Relaxed structures from a DFT study of the etch step (*O)SiF3 + H(g) → *O• + SiHF3(g) (H• breaking the last Si-O back bond, from the Si side; once the site has reacted with 1 HF) on α-quartz SiO2(0001) with 9.7 F per nm²

They can include metastable forms, forms that only their symmetry keeps from distorting, and reference structures, such as a clean host or a free molecule. Many lattices were held, and may come from another functional. Learned potentials proposed many of the starting structures, and made any amorphous part.

A slab (15 F, 16 H, 70 O and 35 Si atoms, net moment 1 μB), relaxed in r2SCAN+rVV10 with the first 56 atoms held:
136
Lattice="12.8783 0 0 -6.4392 11.153 0 0 0 25" pbc="T T F"
O 4.898 0.035 6
H 0.004 0.703 6.009
O 0.299 1.628 6
H 8.283 2.296 6.009
O 8.578 3.221 6
H 3.683 3.89 6.009
O 3.978 4.815 6
H -0.916 5.483 6.009
O -0.621 6.408 6
H 7.363 7.076 6.009
O 7.658 8.001 6
H 2.764 8.669 6.009
O 3.058 9.595 6
H -1.836 10.263 6.009
H 6.634 0.006 6.192
H 2.035 1.599 6.192
H 10.314 3.192 6.192
H 5.714 4.786 6.192
H 1.115 6.379 6.192
H -3.484 7.972 6.192
H 4.794 9.565 6.192
O 7.541 0.274 6.441
O 2.942 1.867 6.441
O -1.658 3.46 6.441
O 6.621 5.053 6.441
O 2.022 6.647 6.441
O -2.578 8.24 6.441
O 5.701 9.833 6.441
Si 4.106 0.968 7.098
Si -0.493 2.562 7.098
Si 7.786 4.155 7.098
Si 3.187 5.748 7.098
Si -1.413 7.341 7.098
Si 6.866 8.935 7.098
Si 2.267 10.528 7.098
O 9.677 0.513 7.697
O 5.077 2.107 7.697
O 0.478 3.7 7.697
O 8.757 5.293 7.697
O 4.157 6.887 7.697
O -0.442 8.48 7.697
O -5.042 10.073 7.697
O -0.869 1.538 8.291
O 7.41 3.131 8.291
O 2.81 4.724 8.291
O -1.789 6.317 8.291
O 6.49 7.911 8.291
O 1.891 9.504 8.291
O -2.709 11.097 8.291
Si 10.744 0.739 8.89
Si 6.144 2.333 8.89
Si 1.545 3.926 8.89
Si -3.054 5.519 8.89
Si 5.225 7.113 8.89
Si 0.625 8.706 8.89
Si -3.974 10.299 8.89
O 6.635 0.919 9.491
O 2.049 2.523 9.511
O 10.323 4.11 9.493
O 5.729 5.705 9.49
O 1.127 7.297 9.491
O -3.463 8.893 9.491
O 4.793 10.474 9.481
O 10.051 1.576 10.089
O 5.45 3.172 10.085
O 0.847 4.765 10.085
O 9.123 6.366 10.083
O 4.489 7.936 10.067
O -0.079 9.54 10.085
O -4.679 11.142 10.075
Si 1.72 1.472 10.7
Si 9.997 3.072 10.689
Si 5.403 4.667 10.686
Si 0.804 6.259 10.688
Si -3.799 7.864 10.693
Si 4.426 9.431 10.662
Si -0.143 11.035 10.685
O 2.947 9.714 11.241
O 4.828 0.142 11.297
O 0.249 1.748 11.303
O 8.53 3.335 11.302
O 3.938 4.93 11.304
O -0.661 6.521 11.306
O 7.616 8.169 11.299
O 7.373 0.083 11.877
O 2.794 1.648 11.899
O -1.796 3.27 11.874
O 6.496 4.871 11.861
O 1.896 6.453 11.867
O -2.711 8.037 11.876
O 5.473 9.589 11.871
Si 4.135 0.984 12.493
Si -0.483 2.568 12.487
Si 7.806 4.172 12.482
Si 3.208 5.752 12.489
Si -1.396 7.345 12.488
Si 6.848 8.983 12.467
Si 2.259 10.529 12.456
O 9.695 0.504 13.042
O 5.121 2.159 13.017
O -5.098 10.198 12.974
O 0.495 3.694 13.103
O 8.792 5.306 13.072
O 4.187 6.884 13.095
O -0.407 8.476 13.085
O 3.874 0.017 13.749
O -0.867 1.553 13.687
O 7.432 3.179 13.699
O 2.824 4.741 13.689
O -1.766 6.343 13.699
O 6.506 7.976 13.687
O 1.92 9.52 13.671
H -5.397 10.666 13.764
Si 10.781 0.671 14.216
Si 6.203 2.289 14.207
Si 1.62 3.848 14.245
Si -2.989 5.464 14.24
Si 5.316 7.057 14.233
Si 0.724 8.612 14.222
F 6.748 0.869 14.621
F 5.903 5.65 14.631
F 1.294 7.2 14.621
F 2.187 2.432 14.652
F 10.439 4.054 14.674
F 4.927 10.426 14.651
F -2.84 8.932 14.992
Si -2.972 10.49 15.125
F 10.117 1.312 15.477
F 5.528 2.91 15.474
F 0.991 4.472 15.533
F 9.238 6.126 15.5
F 4.678 7.672 15.522
F 0.101 9.239 15.515
F -4.461 10.823 15.52
F -2.065 11.008 16.285
H -3.639 8.907 17.664

A slab (15 F, 16 H, 70 O and 35 Si atoms, net moment 1 μB), relaxed in r2SCAN+rVV10 with the first 56 atoms held:
136
Lattice="12.8783 0 0 -6.4392 11.153 0 0 0 25" pbc="T T F"
O 4.898 0.035 6
H 0.004 0.703 6.009
O 0.299 1.628 6
H 8.283 2.296 6.009
O 8.578 3.221 6
H 3.683 3.89 6.009
O 3.978 4.815 6
H -0.916 5.483 6.009
O -0.621 6.408 6
H 7.363 7.076 6.009
O 7.658 8.001 6
H 2.764 8.669 6.009
O 3.058 9.595 6
H -1.836 10.263 6.009
H 6.634 0.006 6.192
H 2.035 1.599 6.192
H 10.314 3.192 6.192
H 5.714 4.786 6.192
H 1.115 6.379 6.192
H -3.484 7.972 6.192
H 4.794 9.565 6.192
O 7.541 0.274 6.441
O 2.942 1.867 6.441
O -1.658 3.46 6.441
O 6.621 5.053 6.441
O 2.022 6.647 6.441
O -2.578 8.24 6.441
O 5.701 9.833 6.441
Si 4.106 0.968 7.098
Si -0.493 2.562 7.098
Si 7.786 4.155 7.098
Si 3.187 5.748 7.098
Si -1.413 7.341 7.098
Si 6.866 8.935 7.098
Si 2.267 10.528 7.098
O 9.677 0.513 7.697
O 5.077 2.107 7.697
O 0.478 3.7 7.697
O 8.757 5.293 7.697
O 4.157 6.887 7.697
O -0.442 8.48 7.697
O -5.042 10.073 7.697
O -0.869 1.538 8.291
O 7.41 3.131 8.291
O 2.81 4.724 8.291
O -1.789 6.317 8.291
O 6.49 7.911 8.291
O 1.891 9.504 8.291
O -2.709 11.097 8.291
Si 10.744 0.739 8.89
Si 6.144 2.333 8.89
Si 1.545 3.926 8.89
Si -3.054 5.519 8.89
Si 5.225 7.113 8.89
Si 0.625 8.706 8.89
Si -3.974 10.299 8.89
O 6.657 0.923 9.486
O 2.036 2.513 9.493
O 10.319 4.11 9.496
O 5.724 5.699 9.486
O 1.124 7.298 9.498
O -3.462 8.895 9.493
O 4.799 10.475 9.479
O 10.055 1.574 10.093
O 5.447 3.163 10.09
O 0.858 4.766 10.092
O 9.124 6.366 10.084
O 4.514 7.941 10.082
O -0.077 9.54 10.084
O -4.688 11.134 10.077
Si 1.7 1.472 10.686
Si 9.995 3.071 10.692
Si 5.394 4.663 10.68
Si 0.811 6.26 10.699
Si -3.795 7.863 10.694
Si 4.459 9.44 10.675
Si -0.136 11.038 10.674
O 4.821 0.165 11.239
O 0.233 1.748 11.297
O 8.523 3.321 11.299
O 3.93 4.924 11.3
O -0.651 6.515 11.328
O 7.622 8.164 11.307
O 2.982 9.716 11.267
O 7.368 0.066 11.881
O 2.792 1.665 11.865
O -1.801 3.276 11.879
O 6.479 4.851 11.864
O 1.907 6.459 11.875
O -2.704 8.033 11.875
O 5.529 9.626 11.864
Si 4.061 0.885 12.472
Si -0.489 2.565 12.491
Si 7.771 4.121 12.486
Si 3.216 5.75 12.494
Si -1.403 7.333 12.505
Si 6.888 9.004 12.481
Si 2.259 10.521 12.469
O -5.045 10.216 12.985
O 9.677 0.505 13.068
O 0.502 3.684 13.103
O 8.745 5.242 13.117
O 4.215 6.872 13.092
O -0.422 8.452 13.132
O 5.033 1.929 13.228
O 7.356 3.086 13.65
O -2.774 10.953 13.64
O -0.885 1.562 13.693
O 2.833 4.734 13.691
O -1.807 6.317 13.694
O 6.523 8.008 13.706
O 1.914 9.5 13.671
H -4.949 10.396 13.931
Si 10.783 0.662 14.226
Si 1.636 3.823 14.24
Si 5.342 7.061 14.23
Si 0.726 8.598 14.249
Si 6.219 2.162 14.292
Si -3.012 5.429 14.254
F 2.202 2.408 14.637
F 5.955 5.663 14.624
F 1.299 7.183 14.64
F 4.923 10.411 14.645
F 6.872 0.79 14.7
F 10.434 4.032 14.706
F -2.629 8.793 15.413
F 10.134 1.287 15.506
F 1.016 4.438 15.54
F 9.222 6.099 15.515
F 4.693 7.652 15.526
F 5.638 2.824 15.584
F 0.154 9.225 15.565
F -4.514 10.461 15.794
F 4.36 0.062 16.17
Si -3.079 10.009 16.303
H -3.177 9.608 17.699

A slab (15 F, 16 H, 70 O and 35 Si atoms, net moment 1 μB), relaxed in r2SCAN+rVV10 with the first 56 atoms held:
136
Lattice="12.8783 0 0 -6.4392 11.153 0 0 0 25" pbc="T T F"
O 4.898 0.035 6
H 0.004 0.703 6.009
O 0.299 1.628 6
H 8.283 2.296 6.009
O 8.578 3.221 6
H 3.683 3.89 6.009
O 3.978 4.815 6
H -0.916 5.483 6.009
O -0.621 6.408 6
H 7.363 7.076 6.009
O 7.658 8.001 6
H 2.764 8.669 6.009
O 3.058 9.595 6
H -1.836 10.263 6.009
H 6.634 0.006 6.192
H 2.035 1.599 6.192
H 10.314 3.192 6.192
H 5.714 4.786 6.192
H 1.115 6.379 6.192
H -3.484 7.972 6.192
H 4.794 9.565 6.192
O 7.541 0.274 6.441
O 2.942 1.867 6.441
O -1.658 3.46 6.441
O 6.621 5.053 6.441
O 2.022 6.647 6.441
O -2.578 8.24 6.441
O 5.701 9.833 6.441
Si 4.106 0.968 7.098
Si -0.493 2.562 7.098
Si 7.786 4.155 7.098
Si 3.187 5.748 7.098
Si -1.413 7.341 7.098
Si 6.866 8.935 7.098
Si 2.267 10.528 7.098
O 9.677 0.513 7.697
O 5.077 2.107 7.697
O 0.478 3.7 7.697
O 8.757 5.293 7.697
O 4.157 6.887 7.697
O -0.442 8.48 7.697
O -5.042 10.073 7.697
O -0.869 1.538 8.291
O 7.41 3.131 8.291
O 2.81 4.724 8.291
O -1.789 6.317 8.291
O 6.49 7.911 8.291
O 1.891 9.504 8.291
O -2.709 11.097 8.291
Si 10.744 0.739 8.89
Si 6.144 2.333 8.89
Si 1.545 3.926 8.89
Si -3.054 5.519 8.89
Si 5.225 7.113 8.89
Si 0.625 8.706 8.89
Si -3.974 10.299 8.89
O 6.634 0.92 9.494
O 2.052 2.523 9.509
O 10.324 4.11 9.493
O 5.728 5.704 9.49
O 1.125 7.296 9.491
O -3.463 8.893 9.489
O 4.793 10.474 9.482
O 10.051 1.576 10.09
O 5.45 3.173 10.084
O 0.849 4.764 10.086
O 9.122 6.366 10.082
O 4.489 7.936 10.068
O -0.077 9.54 10.086
O -4.678 11.142 10.074
Si 1.723 1.472 10.698
Si 9.997 3.072 10.689
Si 5.402 4.667 10.686
Si 0.805 6.259 10.689
Si -3.799 7.864 10.691
Si 4.429 9.431 10.663
Si -0.141 11.034 10.687
O 2.951 9.715 11.246
O 4.829 0.138 11.302
O 0.251 1.752 11.3
O 8.53 3.335 11.302
O 3.937 4.928 11.305
O -0.661 6.516 11.307
O 7.617 8.168 11.299
O 7.377 0.084 11.879
O 2.796 1.647 11.899
O -1.796 3.269 11.874
O 6.496 4.874 11.86
O 1.897 6.454 11.866
O -2.708 8.037 11.872
O 5.477 9.592 11.87
Si 4.138 0.987 12.493
Si -0.481 2.569 12.485
Si 7.807 4.176 12.481
Si 3.209 5.753 12.49
Si -1.395 7.346 12.486
Si 6.851 8.984 12.466
Si 2.261 10.529 12.461
O 5.127 2.166 13.006
O -5.092 10.198 12.97
O 9.698 0.502 13.051
O 0.494 3.696 13.103
O 8.797 5.309 13.067
O 4.191 6.883 13.09
O -0.403 8.478 13.075
O -0.859 1.547 13.682
O 7.432 3.188 13.702
O 2.822 4.745 13.691
O -1.766 6.349 13.701
O 6.507 7.979 13.687
O 1.919 9.52 13.674
H -5.404 10.684 13.744
O 3.882 0.032 13.76
Si 10.796 0.66 14.216
Si 6.2 2.298 14.204
Si 1.618 3.85 14.246
Si -2.983 5.458 14.235
Si 5.316 7.062 14.232
Si 0.716 8.619 14.224
F 6.745 0.881 14.624
F 5.908 5.659 14.637
F 1.279 7.209 14.637
F 4.949 10.412 14.629
F 2.186 2.435 14.651
F 10.451 4.046 14.653
F -2.851 8.924 14.961
Si -2.976 10.48 15.119
F 10.149 1.286 15.493
F 5.515 2.923 15.464
F 0.989 4.472 15.535
F 9.242 6.099 15.503
F 4.667 7.68 15.516
F 0.079 9.261 15.501
F -4.465 10.818 15.514
F -2.074 10.967 16.297
H -3.926 8.654 17.492

A slab (15 F, 16 H, 70 O and 35 Si atoms, net moment 1 μB), relaxed in r2SCAN+rVV10 with the first 56 atoms held:
136
Lattice="12.8783 0 0 -6.4392 11.153 0 0 0 25" pbc="T T F"
O 4.898 0.035 6
H 0.004 0.703 6.009
O 0.299 1.628 6
H 8.283 2.296 6.009
O 8.578 3.221 6
H 3.683 3.89 6.009
O 3.978 4.815 6
H -0.916 5.483 6.009
O -0.621 6.408 6
H 7.363 7.076 6.009
O 7.658 8.001 6
H 2.764 8.669 6.009
O 3.058 9.595 6
H -1.836 10.263 6.009
H 6.634 0.006 6.192
H 2.035 1.599 6.192
H 10.314 3.192 6.192
H 5.714 4.786 6.192
H 1.115 6.379 6.192
H -3.484 7.972 6.192
H 4.794 9.565 6.192
O 7.541 0.274 6.441
O 2.942 1.867 6.441
O -1.658 3.46 6.441
O 6.621 5.053 6.441
O 2.022 6.647 6.441
O -2.578 8.24 6.441
O 5.701 9.833 6.441
Si 4.106 0.968 7.098
Si -0.493 2.562 7.098
Si 7.786 4.155 7.098
Si 3.187 5.748 7.098
Si -1.413 7.341 7.098
Si 6.866 8.935 7.098
Si 2.267 10.528 7.098
O 9.677 0.513 7.697
O 5.077 2.107 7.697
O 0.478 3.7 7.697
O 8.757 5.293 7.697
O 4.157 6.887 7.697
O -0.442 8.48 7.697
O -5.042 10.073 7.697
O -0.869 1.538 8.291
O 7.41 3.131 8.291
O 2.81 4.724 8.291
O -1.789 6.317 8.291
O 6.49 7.911 8.291
O 1.891 9.504 8.291
O -2.709 11.097 8.291
Si 10.744 0.739 8.89
Si 6.144 2.333 8.89
Si 1.545 3.926 8.89
Si -3.054 5.519 8.89
Si 5.225 7.113 8.89
Si 0.625 8.706 8.89
Si -3.974 10.299 8.89
O 6.629 0.919 9.496
O 2.049 2.527 9.516
O 10.335 4.11 9.485
O 5.727 5.701 9.485
O 1.126 7.298 9.49
O -3.476 8.89 9.496
O 4.798 10.473 9.476
O 10.058 1.578 10.092
O 5.446 3.167 10.087
O 0.841 4.77 10.082
O 9.129 6.355 10.089
O 4.491 7.936 10.068
O -0.082 9.54 10.086
O -4.666 11.146 10.079
Si 1.722 1.476 10.707
Si 10.013 3.077 10.686
Si 5.395 4.667 10.681
Si 0.798 6.263 10.688
Si -3.823 7.851 10.688
Si 4.43 9.433 10.659
Si -0.136 11.034 10.691
O 2.948 9.719 11.227
O 4.842 0.141 11.329
O 0.255 1.749 11.314
O 8.54 3.348 11.284
O 3.929 4.932 11.297
O -0.669 6.546 11.302
O 7.581 8.113 11.281
O 7.381 0.082 11.879
O 2.814 1.656 11.894
O -1.783 3.279 11.872
O 6.485 4.859 11.857
O 1.887 6.455 11.868
O -2.744 8.05 11.885
O 5.47 9.594 11.872
Si 6.842 8.973 12.45
Si 4.121 0.961 12.52
Si -0.481 2.561 12.503
Si 7.804 4.167 12.467
Si 3.205 5.759 12.486
Si -1.415 7.358 12.485
Si 2.266 10.52 12.454
O -5.173 10.238 12.925
H -4.219 10.175 13.048
O 9.696 0.49 13.051
O 0.506 3.682 13.119
O 8.774 5.308 13.068
O 4.19 6.889 13.081
O -0.446 8.498 13.099
O 5.09 2.075 13.168
O 1.919 9.485 13.642
O -0.893 1.569 13.703
O 7.437 3.152 13.664
O 2.828 4.752 13.689
O -1.787 6.35 13.689
O 6.516 7.966 13.674
O -2.719 11.046 13.684
Si 10.785 0.652 14.228
Si -3.02 5.492 14.243
Si 5.322 7.054 14.221
Si 0.708 8.616 14.219
Si 6.266 2.246 14.261
Si 1.641 3.838 14.25
F 6.868 0.837 14.625
F 2.245 2.435 14.643
F 5.902 5.641 14.612
F 1.24 7.192 14.623
F 10.392 4.095 14.729
F 4.907 10.401 14.654
Si -2.92 10.651 15.234
F -2.727 9.097 15.318
F 10.109 1.288 15.488
F 9.196 6.209 15.466
F 4.68 7.659 15.512
F 0.122 9.279 15.511
F 5.683 2.879 15.565
F 1.022 4.447 15.551
F -4.359 10.986 15.734
F 4.56 0.248 16.123
H -3.167 9.83 18.122

A slab (15 F, 16 H, 70 O and 35 Si atoms, net moment 1 μB), relaxed in r2SCAN+rVV10 with the first 56 atoms held:
136
Lattice="12.8783 0 0 -6.4392 11.153 0 0 0 25" pbc="T T F"
O 4.898 0.035 6
H 0.004 0.703 6.009
O 0.299 1.628 6
H 8.283 2.296 6.009
O 8.578 3.221 6
H 3.683 3.89 6.009
O 3.978 4.815 6
H -0.916 5.483 6.009
O -0.621 6.408 6
H 7.363 7.076 6.009
O 7.658 8.001 6
H 2.764 8.669 6.009
O 3.058 9.595 6
H -1.836 10.263 6.009
H 6.634 0.006 6.192
H 2.035 1.599 6.192
H 10.314 3.192 6.192
H 5.714 4.786 6.192
H 1.115 6.379 6.192
H -3.484 7.972 6.192
H 4.794 9.565 6.192
O 7.541 0.274 6.441
O 2.942 1.867 6.441
O -1.658 3.46 6.441
O 6.621 5.053 6.441
O 2.022 6.647 6.441
O -2.578 8.24 6.441
O 5.701 9.833 6.441
Si 4.106 0.968 7.098
Si -0.493 2.562 7.098
Si 7.786 4.155 7.098
Si 3.187 5.748 7.098
Si -1.413 7.341 7.098
Si 6.866 8.935 7.098
Si 2.267 10.528 7.098
O 9.677 0.513 7.697
O 5.077 2.107 7.697
O 0.478 3.7 7.697
O 8.757 5.293 7.697
O 4.157 6.887 7.697
O -0.442 8.48 7.697
O -5.042 10.073 7.697
O -0.869 1.538 8.291
O 7.41 3.131 8.291
O 2.81 4.724 8.291
O -1.789 6.317 8.291
O 6.49 7.911 8.291
O 1.891 9.504 8.291
O -2.709 11.097 8.291
Si 10.744 0.739 8.89
Si 6.144 2.333 8.89
Si 1.545 3.926 8.89
Si -3.054 5.519 8.89
Si 5.225 7.113 8.89
Si 0.625 8.706 8.89
Si -3.974 10.299 8.89
O 6.635 0.919 9.492
O 2.05 2.523 9.511
O 10.323 4.11 9.493
O 5.73 5.705 9.489
O 1.126 7.297 9.491
O -3.463 8.893 9.49
O 4.795 10.475 9.481
O 10.051 1.576 10.089
O 5.45 3.172 10.084
O 0.846 4.764 10.085
O 9.123 6.367 10.083
O 4.489 7.936 10.067
O -0.079 9.54 10.085
O -4.678 11.142 10.075
Si 1.72 1.472 10.7
Si 9.997 3.072 10.689
Si 5.402 4.667 10.685
Si 0.802 6.258 10.688
Si -3.8 7.864 10.692
Si 4.428 9.431 10.661
Si -0.143 11.034 10.685
O 2.948 9.716 11.239
O 4.827 0.14 11.298
O 0.249 1.75 11.303
O 8.529 3.336 11.302
O 3.936 4.93 11.301
O -0.664 6.517 11.305
O 7.616 8.169 11.299
O 7.373 0.082 11.878
O 2.794 1.647 11.9
O -1.797 3.27 11.874
O 6.493 4.871 11.861
O 1.893 6.451 11.867
O -2.71 8.039 11.874
O 5.473 9.59 11.872
Si 4.136 0.985 12.492
Si -0.483 2.568 12.487
Si 7.806 4.175 12.481
Si 3.206 5.75 12.488
Si -1.396 7.345 12.486
Si 6.847 8.982 12.468
Si 2.26 10.528 12.455
O 9.695 0.503 13.044
O 5.124 2.161 13.012
O -5.098 10.196 12.976
O 0.493 3.694 13.106
O 8.792 5.309 13.069
O 4.185 6.882 13.09
O -0.403 8.474 13.078
O -0.867 1.55 13.686
O 7.431 3.183 13.7
O 2.825 4.737 13.686
O -1.768 6.346 13.7
O 6.503 7.974 13.686
O 1.923 9.516 13.668
O 3.879 0.022 13.753
H -5.4 10.666 13.764
Si 10.784 0.666 14.216
Si 6.204 2.289 14.204
Si 1.619 3.848 14.247
Si -2.99 5.465 14.238
Si 5.312 7.057 14.231
Si 0.724 8.612 14.219
F 6.751 0.87 14.615
F 5.898 5.651 14.632
F 1.292 7.201 14.625
F 4.933 10.419 14.642
F 2.183 2.433 14.658
F 10.44 4.053 14.667
F -2.836 8.92 14.967
Si -2.966 10.475 15.119
F 10.125 1.299 15.483
F 5.525 2.904 15.472
F 0.995 4.479 15.534
F 9.236 6.121 15.499
F 4.667 7.674 15.516
F 0.098 9.248 15.505
F -4.453 10.806 15.524
F -2.056 10.975 16.285
H -3.619 8.729 17.709
